Crystal & Case & Functional & Remark & Result \\
\hline
amorphous SiO2 with 4.1 OH per nm² & etch step (*O)Si(OH)3 + H2O(g) → *OH + Si(OH)4(g) (H2O breaking the last Si-O back bond; once the site has reacted with 2 H2O), at the Si that starts bonded to O at 1.62, O at 1.63, O at 1.63 and O at 1.63 Å, whose 1.63 Å bond breaks, 1.45 nm² cell & transition-state theory on RPBE//r²SCAN+rVV10 & r2SCAN+rVV10 missed its lab check on barriers; a higher saddle may lie on the way; one patch of a glass that a learned potential made; one site of one small amorphous model; the surface is metastable, as it has a lower form & log₁₀ of the barrier-crossing rate (s⁻¹ per free site) from the gas phase at 25 °C and 1 Torr -24.9; log₁₀ of the barrier-crossing rate (s⁻¹ per free site) from the gas phase at 250 °C and 1 Torr -13.6; log₁₀ of the barrier-crossing rate (s⁻¹ per free site) from the gas phase at 600 °C and 1 Torr -7.5; log10 of the rate constant in s⁻¹ for reaction from the adsorbed state at 25 °C -18.1; log10 of the rate constant in s⁻¹ for reaction from the adsorbed state at 250 °C -5.3 \\
gas-phase electron-impact dissociative ionization e + BiCl$_3$ → BiCl$_2$⁺ + Cl + 2e & - & CCSD(T)//ωB97X-D3(BJ) & not checked against measurements & 0 K thermochemical threshold energy 11.35 eV \\